Within hybrid DFT (HSE06), orthorhombic I1 K2 Mg1 Sb1 in Pmmn is found to have a calculated min. direct gap of 1.58 eV.
In experiments on Si (diamond, Fd-3m), the smallest direct gap is 3.4 eV (approximate). Within hybrid DFT (HSE06), tetragonal silicon in P4$_2$/mnm is found to have a calculated min. direct gap of 2.14 eV.
Within HSEsol, trigonal Cl2 Ge1 Y2 in P-3m1 is found to have a calculated min. direct gap of 0.96 eV and a density ρ of 3.98 g/cm3.
NiAl2S4 in P-3m1 was studied in DFT (r2SCAN), where its calculated min. direct gap equals 1.89 eV.
Within r2SCANh, tetragonal Al1 Li2 Na1 P2 in I-42d is found to have a calculated min. direct gap of 2.50 eV and a density ρ of 1.94 g/cm3.
Within DFT (r2SCAN), orthorhombic Mg1 O4 Ta2 in Pnnm is found to have a calculated min. direct gap of 1.98 eV.
Within hybrid DFT (HSE06), monoclinic O6 Ra2 Sr1 U1 in P2$_1$/c is found to have a calculated min. direct gap of 4.18 eV.
Sc4Sn3S12 in P2/m was studied in hybrid DFT (HSE06), where its calculated min. direct gap equals 2.07 eV.
Within hybrid DFT (HSE06), trigonal lutetium oxyselenide in P-3m1 is found to have a calculated min. direct gap of 3.08 eV and a density ρ of 9.37 g/cm3.
In experiments on KReO4 (I41/a), the density is 4.68 g/cm³ (tetragonal). scheelite-type potassium perrhenate was studied in hybrid DFT (HSE06), where its calculated min. direct gap equals 5.87 eV and its density ρ equals 4.50 g/cm3.
Within HSEsol, spinel MgAl$_2$Se$_4$ is found to have a calculated min. direct gap of 2.60 eV, a density ρ of 4.31 g/cm3 and an energy relative to competing phases of 20 meV atom⁻¹.
Within hybrid DFT (HSE06), hexagonal magnesium iodide in P6$_3$mc is found to have a calculated min. direct gap of 4.75 eV.